PtAl2 (Fm-3m), random substitution of aluminum by platinum, 9% of Al sites, equivalent to 5.8 per 100 total lattice sites by DFT-PBEsol -> shortest Pt–Pt distance 2.57 angstrom, minimum Pt–Al nearest-neighbor distance 2.44 angstrom, shortest Al–Al distance 2.84 angstrom